Calculated properties

compound	symmetry	method	ΔHf [eV per atom]
tetragonal NbZrSi2O8	I-4m2	SevenNet-0 (machine-learned potential)	-2.83